First-principles data

| formula | symmetry | functional | remark | result |
|---|---|---|---|---|
| Mg₃Sn | P6₃/mmc, No. 194 | r²SCAN | - | second-order elastic constant C11 75.0 GPa; second-order elastic constant C12 38.1 GPa; second-order elastic constant C13 31.2 GPa; second-order elastic constant C33 73.8 GPa; second-order elastic constant C44 9.6 GPa |
| CuPt₃Sn₄Y₂ | P4̄m2, No. 115 | r²SCAN | - | mass density 10.1 g/cm3 |
| B₃ScW | Cmcm, No. 63 | r²SCAN | - | unscreened intraband plasma energy 3.53 eV; smallest principal Drude plasma energy ħω_p 3.02 eV; lowest plasmon energy 22.88 eV; solar absorptance αs (opaque) 45 %; visible light transmittance of a 10 nm film 21 %; hyperbolic window width 0.00 eV |
| In₆Rh₅ | Immm, No. 71 | r²SCAN | - | free-carrier plasma frequency 3.89 eV; √⟨v_F²⟩ 5.20 ×10⁵ m/s; resistivity–mean free path product (ρλ) 18.9 ×10⁻¹⁶ Ω m²; lowest plasma frequency ωp 3.21 eV; maximum Drude plasma frequency 4.93 eV; figure of merit ρλ along the optimal transport axis 11.3 ×10⁻¹⁶ Ω m² |
| Cl₃Cs | R3̄m, No. 166 | r2SCAN+rVV10 | - | hole effective mass in the ab plane 7.3 mₑ; effective mass of holes in the c direction 4.4 mₑ |
| C₁₃H₁₃CuKN₂O₃S | P1̄, No. 2 | r2SCAN+rVV10 | - | distance between the nearest carbon and hydrogen atoms 1.08 Å; distance between the nearest carbon and nitrogen atoms 1.18 Å; distance between the nearest carbon and oxygen atoms 1.24 Å; distance between nearest carbon atoms 1.38 Å; distance between the nearest carbon and sulfur atoms 1.61 Å; distance between the nearest copper and oxygen atoms 1.91 Å |
| Sc2Pd4InSn | R-3m | r²SCAN | - | average partial charge on scandium by Bader partitioning 1.63 e; average partial charge on palladium by Bader partitioning -0.95 e; average partial charge on indium by Bader partitioning 0.31 e; average partial charge on tin by Bader partitioning 0.20 e |
| Al₂FeIr₂MnTi₂ | P4̄m2, No. 115 | r²SCAN | - | imaginary part of the interband dielectric function at 0.5 eV 40; imaginary part of the interband dielectric function at 0.75 eV 40; imaginary part of the interband dielectric function at 1 eV 26; imaginary part of the interband dielectric function at 1.25 eV 19; imaginary part of the interband dielectric function at 1.5 eV 17; imaginary part of the interband dielectric function at 2 eV 18 |
| Ba₈HP₅ | I4̄, No. 82 | HSE06 | - | calculated VBM–CBM gap 1.91 eV |
| Ac₃K₄NdS₈ | R3̄m, No. 166 | HSE06 | 4f levels left out | calculated VBM–CBM gap 3.53 eV |
| In₂IrRh | Pmmm, No. 47 | r²SCAN | - | L* (CIELAB colour) 74; colour parameter a* 1; b* (CIELAB color) 3; CIELAB chroma 3 |
| AgCoF₆Fr₂ | Immm, No. 71 | r2SCAN+U | - | calculated direct gap Eg^dir 1.37 eV; calculated SOC-corrected band gap 1.29 eV |
| Al₃La₂Pt | P6₃/mmc, No. 194 | r²SCAN | metallic, and in good metals electrons carry most of the heat | K/G 1.94; longitudinal wave speed cL 4.44 km s⁻¹; transverse speed of sound 2.46 km s⁻¹; mean sound velocity vm 2.74 km s⁻¹; Debye temperature (ΘD) 294 K; minimum lattice thermal conductivity 0.68 W m⁻¹ K⁻¹ |
| Cu₂Ga₃Hf₂NiZr | Amm2, No. 38 | r²SCAN | - | unscreened intraband plasma energy 2.72 eV; smallest principal Drude plasma energy ħω_p 1.93 eV; lowest plasmon energy 16.01 eV; solar absorptance αs (opaque) 45 %; visible light transmittance of a 10 nm film 23 %; hyperbolic window width 0.00 eV |
| Ca₂O₆SbSc | P2₁/m, No. 11 | r²SCAN | - | E_f -2.94 eV/atom |
| GaO₄Sb | Cmmm, No. 65 | r2SCAN shifted to the HSE06 gap | - | refractive index na at 589 nm 1.98; refractive index n along [010] at λ = 589 nm 1.93; real part of the refractive index for E ∥ c at 589 nm 2.01 |